Within PBEsol, KAuS<sub>2</sub> in Pmmm is found to have a polycrystalline shear modulus in the Voigt-Reuss-Hill approximation of 9.35 GPa, a VRH-averaged elastic modulus E of 25.27 GPa, a VRH Poisson's ratio of 0.351, a longitudinal wave speed c<sub>L</sub> in a polycrystal of 2.899 km/s and an aggregate shear-wave velocity V<sub>S</sub> of 1.391 km/s.

Within PBEsol, HfSi<sub>3</sub>O<sub>8</sub> in C2/m is found to have a polycrystalline shear modulus in the Voigt-Reuss-Hill approximation of 160.6 GPa, a VRH-averaged elastic modulus E of 402.9 GPa, a VRH Poisson's ratio of 0.254, a longitudinal wave speed c<sub>L</sub> in a polycrystal of 8.956 km/s and an aggregate shear-wave velocity V<sub>S</sub> of 5.142 km/s.

Ba<sub>3</sub>Zn<sub>2</sub>P<sub>4</sub> in C2/m was studied in MACE-MPA-0 (machine-learned potential), where its polycrystalline shear modulus in the Voigt-Reuss-Hill approximation equals 26.96 GPa, its VRH-averaged elastic modulus E equals 68.10 GPa, its VRH Poisson's ratio equals 0.263, its longitudinal wave speed c<sub>L</sub> in a polycrystal equals 4.229 km/s, its aggregate shear-wave velocity V<sub>S</sub> equals 2.398 km/s and its θ<sub>D</sub> from the mean sound velocity equals 267.1 K.

Within MACE-MPA-0+D3(BJ) (machine-learned potential), K<sub>2</sub>NaTa<sub>3</sub>O<sub>9</sub> in P-3m1 is found to have a polycrystalline shear modulus in the Voigt-Reuss-Hill approximation of 111.5 GPa, a VRH-averaged elastic modulus E of 278.4 GPa, a C11 of 326.9 GPa, a C12 of 101.2 GPa, a C13 of 127.2 GPa and a C33 of 299.6 GPa.